First-principles data

GGA-PBEsol predicts that Cr3Pd7 (C2/m) (remark: not the ground state) has a bulk elastic modulus of 180 GPa.
OFR2 predicts that Ge replacing Si (GeSi) in ZrCo2Si2 (I4/mmm) (site fraction 1/10) has an average DOS within approximately ±0.4 eV of the Fermi level of 0.565 states/eV per atom.
r²SCAN predicts that the (11-20) surface of Ti2CSb (R-3m) (8.0 Å film) has a surface formation energy of 1.71 J/m^2.
N12 predicts that Cu2TlKCl4 (I222) (remark: doubtful: it includes the strain energy of another functional's geometry) has an E_form of -0.93 eV/atom.
r²SCAN predicts that Ag substituting for Mg (next to 3 Mg, 3 Pd and 1 Zn) in Mg6Pd2Zn (P-3m1) (1 in 24) has an a-axis lattice constant of 4.615 Å, a cell parameter along the c axis of 8.629 Å and a change in average atomic volume of -0.455 %.
SCAN+rVV10 predicts that the (10-10) surface of Ti6ZnAs2 (P-62m) (17.8 Å film) has an average DOS within approximately ±0.2 eV of the Fermi level of 0.930 states/eV per atom.
HSE predicts that CaSnCd2O4 (Pmm2) has a calculated band gap Eg of 1.82 eV.
rVV10 predicts that vanadium(III) chloride (P-31m) has an average DOS within approximately ±0.2 eV of the Fermi level of 0.914 states/eV per atom, a degree of spin polarisation around EF of 100 % and a largest on-site spin moment of 1.791 Bohr magnetons.
OFR2 gives a neutral Ta vacancy (VTa) in TaBSe (R-3m) (24-atom host supercell, chemical potentials taken from the elemental phases) (remark: doubtful: it includes the strain energy of another functional's geometry) an energy of formation of 4.60 eV.
r2SCAN+rVV10 gives Te replacing Mg (TeMg) in magnesium tantalate (P42/mnm) (site fraction 1/4) (remark: doubtful: the moment doesn't fit the electron count, so bands are partly filled on this k-mesh) a net spin magnetic moment per cell of 1.63 Bohr magnetons and a largest on-site spin moment of 0.272 Bohr magnetons.
HSE03 gives a neutral Sn vacancy (VSn) in SnGaPt4 (P4/mmm) (24-atom supercell) an average DOS within approximately ±0.4 eV of the Fermi level of 0.332 states/eV per atom.
rMS-RPBEl gives Ag substituting for Pt in PtPd3Al3Si (R3) (1 in 4) an average DOS within approximately ±0.4 eV of the Fermi level of 0.268 states/eV per atom.
r²SCAN gives a BiFeSc4(0 0 1) slab (C2/c) (film thickness 10.3 Å) a vacuum work function of 3.24 eV.
PET-MAD-S 1.6 (machine-learned potential) predicts that In3AgAu2Y2Ca (Imm2) has a bulk elastic modulus of 68 GPa.
HSE predicts that a thin (001)-oriented layer of InAg2 (~12 Å thick ({0001} of the parent hexagonal lattice), outermost In replaced by Sn) (remark: doubtful) has a vacuum work function of 4.32 eV.
r2SCAN+D3(BJ)-ATM predicts that a neutral Cs vacancy (VCs) (site 1 of 2) in Cs2BrClF2 (I4mm) (30-atom supercell) has a net spin magnetic moment per cell of 1 Bohr magnetons and a largest on-site spin moment of 0.080 Bohr magnetons.
GGA-PBEsol predicts that CoIr3 (P-6m2) has an average DOS within approximately ±0.4 eV of the Fermi level of 1.150 states/eV per atom, a degree of spin polarisation around EF of 1.30 % and a largest on-site spin moment of 1.653 Bohr magnetons.
r2SCAN+D4 predicts that a neutral Te-on-Se antisite (site 7 of 7) in Ga7AlTeSe7 (P3m1) (48-atom cell, from the pure elements) has an energy of formation of 0.60 eV.
r2SCAN+D3(BJ) gives a sheet of PoBiBr (P3m1) (2 layers) (remark: doubtful) an ionization energy of 4.35 eV.
r2SCAN+SOC predicts that Nb replacing Zr (NbZr) in Pt9Zr2Y (P4/mmm) (site fraction 1/4) has an average DOS within approximately ±0.4 eV of the Fermi level of 0.255 states/eV per atom.
EAM (force field) gives an Al2CoFe(1 1 0) slab (Fm-3m) (film thickness 6.0 Å) a surface formation energy of 1.34 J/m^2.
MACE-MPA-0+D3(BJ) (machine-learned potential) predicts that a two-dimensional crystal of BiSbSeTe2 (Cm) (1-layer) has a cleavage energy of 0.44 J/m^2.
DFT-LDA gives a two-dimensional crystal of antimony(III) selenide a direction-averaged hole mass mh (harmonic mean) of 0.593 mₑ.
r²SCAN gives Ge replacing Si (GeSi) (next to 4 Ni, 2 Rh and 4 Si) in NiRhSi2 (P4mm) (site fraction 1/16) an average DOS within approximately ±0.4 eV of the Fermi level of 0.362 states/eV per atom.
r²SCAN gives a neutral Cd vacancy (VCd) (site 4 of 5) in HgCd5S4Se2 (P3m1) (36-atom supercell) a mean outward displacement of first-shell atoms from the defect site of -0.021 Å and a maximum change in position of a host atom of 0.128 Å.
SevenNet-l3i5 (machine-learned potential) gives InRbSeS (P2/m) a S-wave velocity of the polycrystalline material of 1.849 km s⁻¹ and a ΘD (elastic) of 202.8 K.
GGA-PBEsol gives Al3MnY (Pm-3m) a mean atomic volume of 18.3 A^3/atom.
r²SCAN predicts that Bi replacing Sb (BiSb) (8-fold site) in AlNb2Sb3 (P-4m2) (site fraction 1/24) has an average DOS within approximately ±0.4 eV of the Fermi level of 0.255 states/eV per atom.
GGA-PBEsol gives Ir replacing Pt (IrPt) in PtRhSi (F-43m) (site fraction 1/8) an energy of substitution of 0.59 eV.
AM05 gives RuRbCsCl4Br2 (I-4m2) an average DOS within approximately ±0.4 eV of the Fermi level of 0.471 states/eV per atom, a degree of spin polarisation around EF of -85.52 %, a largest on-site spin moment of 1.403 Bohr magnetons and a ΔE_mix vs. I4/mmm Rb2RuCl4Br2 and I4/mmm Cs2RuCl4Br2 of 1.911 meV/atom.
r²SCAN gives a neutral Cu vacancy (VCu) in infinite-layer barium cuprate (32-atom host supercell, chemical potentials taken from the elemental phases) an energy of formation of 1.36 eV.
MS-B86bl predicts that a Mo2CSi(11-20) slab (P-6m2) (film thickness 8.9 Å) (remark: doubtful: it includes the strain energy of another functional's geometry) has a surface formation energy of 2.48 J/m^2.